Simulation summary

formula; space group; system; functional; remark; result
tetragonal ordered In0.5Al0.5P; #115; Rh incorporated on the In sublattice (Rh_In); r²SCAN with HSE06 band edges; less sure for a partly filled d or f shell; "transition level above valence band (+1/0) 0.70 eV; transition level below conduction band (+1/0) 1.57 eV; transition level above valence band (0/-1) 1.27 eV; transition level below conduction band (0/-1) 1.00 eV; transition level above valence band (-1/-2) 1.88 eV; transition level below conduction band (-1/-2) 0.39 eV"
β-Ga2O3; #12; N–Fe complex (N_O–Fe_Ga), charge +1, spin 5/2, on the Ga site with 6 O at a mean 2.00 Å and the O site with 3 Ga at a mean 1.87 Å, about Cs symmetry, nucleus: O with 3 Ga at 1.87 to 2.09 Å and 1 Fe at 2.01 Å, 2.01 Å from the atom with the most spin; hybrid DFT (HSE06); -; net p spin on the atom (in its PAW sphere) 0.083 electrons
O vacancy near the SiO2/4H-SiC interface on the polar basal-plane faces; -; 3.5 Å into the amorphous SiO2 from interface 1, the Si face, (0001), of 4H-SiC against SiO2, total charge 0, reaction: Si-Si + a free H atom → Si• + H-Si, or a bridge of H; HISS; "one path at one site in one model; the products have a lower arrangement; not checked against measurements"; reverse barrier 2.24 eV
amorphous In-Zn-O with In:Zn = 2:1; -; "O atom (bonded to 1 In and 3 Zn; 3.62 Å from the defect) at an O vacancy (charge 0; the missing O was bonded to 3 In and 1 Zn; nearest metals In at 1.7 Å, In at 2.2 Å, Zn at 2.3 Å, In at 2.7 Å and Zn at 3.4 Å)"; DFT (r2SCAN); "not checked against measurements; a learned potential made the glass; it may ionize in a larger cell; with the core hole its sign may differ"; "initial-state O 1s binding-energy shift (relative to its element's mean in the defect-free film) 0.06 eV; initial-state O 1s binding-energy shift (relative to the same atom without the defect) -0.17 eV"
chlorinated α-Al2O3(0001), with 5.1 terminal Cl and 5.1 bridging OH per nm²; -; "C atom (in C9H21O3Ti; bonded to 3 H and C; one of 6 alike) of the adsorbed product of the step O-H* + Ti(OiPr)4 → O-Ti(OiPr)3* + iPrOH, coverage 0.73 per nm²"; r²SCAN ΔSCF on r²SCAN+rVV10 geometries; "its lab check passed, but had no case like this; the product may have lower forms"; core-level C 1s binding energy (from the vacuum level of the adsorbate-free surface, calibrated to one measured line) 291.22 eV
the gas-phase abstraction Ru(dmbd)(CO)3 + O → Ru(CH3C(CH2)C(CH2)CH2)(CO)3 + OH; -; dmbd: 2,3-dimethylbutadiene; PBE0-D3(BJ)//ωB97X-D3(BJ); the same calculation in ωB97M-V missed its lab check on transition metals' reaction enthalpies; reaction enthalpy at 298 K -47.1 kJ/mol
2×1-reconstructed Ge(100) with each dimer atom terminated by one H; -; reaction Ge-H* + AlCl3 → Ge-AlCl2* + HCl (ligand exchange on a hydrogen-ended surface), 1.28 nm² simulation cell; r²SCAN+rVV10; other bonds change too; length of the new Al-Ge bond in the product 2.42 Å
single sodium atom on the (100) face of nickel; -; -; RPBE; -; "distance to the nearest Ni atom (at its lowest site) 2.98 Å; height above the clean surface's outermost atom (at its lowest site) 2.39 Å; Bader charge (at its lowest site) 0.79 e; magnitude of its Hirshfeld spin moment (at its lowest site) 0.05 μB"
near-interface V_O–H defect in the m-HfO2(001)/a-SiO2 stack; -; depth in a-SiO2 = 0.6 Å, relative to interface 1; DFT (r2SCAN); "one site in one model; the passivant doesn't stay bonded at the defect; not checked against measurements"; binding energy (positive if bound) relative to a free H atom (charge +2 before and after) 0.53 eV
ordered Hf0.5Zr0.5O2; #7; H–Y complex (H_i–Y_Hf), polar orthorhombic phase, Hf and Zr in alternate (001) planes, charge 0, atom: O with 1 Zr at 2.06 Å, 1 Hf at 2.09 Å and 1 Y at 2.15 Å, 2.1 Å from the defect; PBEsol ΔSCF on r²SCAN geometries; such values missed their lab check; "core-level O 1s binding-energy shift (relative to the same site in the perfect crystal) -0.23 eV; core-level O 1s binding-energy shift (relative to the mean over O's sites in the perfect crystal) -0.46 eV"
otherwise H-covered 4H-SiC(0001) with bilayer steps; -; reaction H(g) + NH2* → NH* + H2(g) (abstraction by a radical) at a surface C atom at a step's edge, a neighbouring C bears H, 2.62 nm² cell; HSE06-D3(BJ)//r²SCAN+rVV10; not checked against measurements; "adsorption energy before reaction (negative if bound) -0.05 eV; reaction energy (from the separated reactants to the adsorbed products, before desorption) -0.53 eV; desorption energy of the gaseous product 0.08 eV"
an extra W atom in hydrogenated amorphous silicon carbide (SiC:H) with 42% H; -; Fermi level at mid-gap; r²SCAN+rVV10 on r²SCAN geometries; "not checked against measurements; the glass is a bond-switching model; no lower charge was tried"; most stable charge state 0.00 e